Simulation summary

We ran RPBE//rev-vdW-DF2 on the reaction RhCp(CO)2* → RhCp(CO)* + CO* on Rh(211) precovered with 7.3 CO per nm² (slab area 1.78 × 10⁻¹⁴ cm² per cell) and found that its activation barrier from the adsorbed reactant is 0.14 eV, its energy of the transition state relative to the gas-phase reactant is -0.04 eV and its energy of the transition state less that on the clean surface, both relative to the gas is 2.41 eV.

When the reaction Al(CH3)2Cl* → Al(CH3)Cl* + CH3* on Al-terminated γ-TiAl(110) precovered with 4.4 N(CH3)2 per nm² (slab area 1.37 × 10⁻¹⁴ cm² per cell) is calculated with r²SCAN+rVV10//rev-vdW-DF2 (remark: the same calculation in rev-vdW-DF2 missed its lab check on clean surfaces' barriers; the slab's lower magnetic state isn't used), the activation barrier from the adsorbed reactant is 0.82 eV and the energy of the transition state relative to the gas-phase reactant is 0.25 eV.